DFT results

[r2SCAN+D3(BJ)] Rb2NbVO2I8 (P-1): average volume per atom = 33.0 Å3/atom
[PET-OMAD-S (machine-learned potential)] Si2CSn (Ama2): average volume per atom = 17.3 Å3/atom